Simulation summary

formula; space group; case; theory; remark; local spin population from Voronoi analysis [electrons]
4H-SiC; -; C(Si)–Sc(Si), 4H polytype, charge 0, spin 1/2, on the hexagonal site of Si and the quasi-cubic site of Si, about Cs symmetry, nucleus: C with 1 C at 1.41 Å, 2 Si at 1.91 Å and 1 Sc at 2.23 Å, 3.31 Å from the atom with the most spin; r²SCAN on HSE06 geometries; -; 0.059
cubic Y2O3; Ia-3; Hf(Y)–H(i), charge -1, spin 1/2, on the Y site with 6 O at a mean 2.28 Å, about C1 symmetry, nucleus: Y with 6 O at 2.25 to 2.38 Å, 3.8 Å from the atom with the most spin; r²SCAN on HSE06 geometries; -; 0.157
baddeleyite-type HfO2; -; Al(Hf)–Ti(Hf), charge 0, spin 1/2, about C1 symmetry, nucleus: Hf with 7 O at 2.04 to 2.26 Å, 3.65 Å from the atom with the most spin; PBEsol on HSE06 geometries; a lower, rearranged state exists; -0.002
diamond cubic Si; Fd-3m; point defect Cl(Si), charge 0, spin 1/2, about C1 symmetry, nucleus: Si with 4 Si at 2.35 to 2.36 Å, 3.65 Å from the atom with the most spin; PBEsol on HSE06 geometries; may be spin-contaminated; 0.020